DFT results

Task: estimate the GGA-PBEsol result for Ti2Rh9Zn in No. 123.
Answer: density of states within about 0.4 eV of the Fermi level 0.922 states/eV per atom

Q: What does r²SCAN give for a Co atom occupying a Cr lattice site (Co_Cr) in L12 CrPd3 (1 of 8 replaced)?
A: The density of states within about 0.4 eV of the Fermi level is 1.044 states/eV per atom, the spin polarisation near the Fermi level is 8.99 % and the largest spin moment on one atom is 3.559 μB.

Task: estimate the GGA-PBEsol result for a neutral Al antisite on the Ga site (Al_Ga) in YPt4GaAl2 in No. 166 (cell size N_atoms = 32).
Answer: density of states within about 0.4 eV of the Fermi level 0.261 states/eV per atom

Q: What does GGA-PBEsol give for a Ni atom occupying a Rh lattice site (Ni_Rh) (13-fold site) in Mg5Rh6P in No. 12 (1 of 12 replaced)?
A: The density of states within about 0.4 eV of the Fermi level is 0.352 states/eV per atom.

Task: estimate the r²SCAN result for a neutral Y antisite on the Au site (Y_Au) in Y2Rh3Au in No. 166 (cell size N_atoms = 24).
Answer: density of states within about 0.4 eV of the Fermi level 0.725 states/eV per atom

Q: What does GGA-PBEsol give for ScRh4Ga3 in No. 47?
A: The density of states within about 0.4 eV of the Fermi level is 0.298 states/eV per atom.

Task: estimate the optB88-vdW result for a Ni atom occupying a Cu lattice site (Ni_Cu) in YCu4Al2 in No. 139 (1 of 16 replaced).
Answer: density of states within about 0.4 eV of the Fermi level 0.388 states/eV per atom

Task: estimate the HSE result for a Hf atom occupying an Y lattice site (Hf_Y) in YNi2Zn3 in No. 191 (1 of 6 replaced).
Answer: density of states within about 0.4 eV of the Fermi level 0.454 states/eV per atom

Q: What does r²SCAN give for a Zr atom occupying a Ti lattice site (Zr_Ti) in L12 TiPt3 in No. 221 (Zr doping level: 25%)?
A: The density of states within about 0.4 eV of the Fermi level is 0.522 states/eV per atom.

Task: estimate the HISS result for a neutral Pt antisite on the vanadium site (Pt_V) (site 2 of 5) in V12Pt3As in No. 47 (cell size N_atoms = 32) (remark: doubtful: the average over energy may be far from the value at the Fermi level itself, and can even change the other way).
Answer: density of states within about 0.4 eV of the Fermi level 0.496 states/eV per atom

Task: estimate the HSEsol result for NbVW in No. 74.
Answer: density of states within about 0.4 eV of the Fermi level 0.357 states/eV per atom

Q: What does r²SCAN give for RuSn2 in I4/mcm?
A: The density of states within about 0.4 eV of the Fermi level is 0.623 states/eV per atom, the shear modulus (Hill average) is 68.96 GPa, the Young's modulus (Hill average) is 176.4 GPa, the elastic constant C11 is 233.3 GPa, the elastic constant C12 is 86.04 GPa and the elastic constant C13 is 85.64 GPa.

Q: What does r2SCAN+SOC give for a neutral Y antisite on the Mg site (Y_Mg) in Mg3Y3PdAuCu in No. 143 (cell size N_atoms = 27)?
A: The density of states within about 0.4 eV of the Fermi level is 0.724 states/eV per atom.

Q: What does OFR2 give for Y4RuIr2 in No. 166?
A: The density of states within about 0.4 eV of the Fermi level is 0.548 states/eV per atom.

Q: What does r2SCAN+D3(BJ)-ATM+SOC give for a neutral Ga-on-La antisite in La4AgGa in P4/mcc (24-atom cell)?
A: The density of states within about 0.4 eV of the Fermi level is 1.101 states/eV per atom.

Q: What does v2-sregTM give for Ca2Ni6GeC in R-3m?
A: The density of states within about 0.4 eV of the Fermi level is 0.514 states/eV per atom.

Q: What does GGA-PBEsol give for CaIr2Sn2 in No. 129?
A: The density of states within about 0.4 eV of the Fermi level is 0.470 states/eV per atom.

Task: estimate the HSE result for Zr5Ti5Ge6 in No. 38.
Answer: density of states within about 0.4 eV of the Fermi level 0.410 states/eV per atom

Task: estimate the HSE result for an As atom occupying a Ge lattice site (As_Ge) (site 2 of 3) in IrGe4 in No. 152 (1 of 24 replaced).
Answer: density of states within about 0.4 eV of the Fermi level 0.154 states/eV per atom

Q: What does r2SCAN+rVV10 give for WAl5 in No. 182?
A: The density of states within about 0.4 eV of the Fermi level is 0.180 states/eV per atom.

Q: What does DFT-LDA give for NbPdGe in No. 189 (remark: doubtful: the average over energy may be far from the value at the Fermi level itself, and can even change the other way)?
A: The density of states within about 0.4 eV of the Fermi level is 0.730 states/eV per atom.

Q: What does HSEsol give for a Cd atom occupying an Al lattice site (Cd_Al) in NbNi2Al in No. 194 (1 of 8 replaced) (remark: doubtful: the average over energy may be far from the value at the Fermi level itself, and can even change the other way)?
A: The density of states within about 0.4 eV of the Fermi level is 0.351 states/eV per atom.

Q: What does BEEF-vdW give for CoPtNi6 in No. 187?
A: The density of states within about 0.4 eV of the Fermi level is 1.475 states/eV per atom, the spin polarisation near the Fermi level is -69.42 % and the largest spin moment on one atom is 1.859 μB.

Q: What does r²SCAN give for W substituting for Zr in ZrAgZn2 in P4/mmm (1 in 8)?
A: The density of states within about 0.4 eV of the Fermi level is 0.475 states/eV per atom.